Computed values

[r²SCAN] NiIrAs6 in C2/m: ρ × λ (worst axis) = 42.0 ×10⁻¹⁶ Ω m²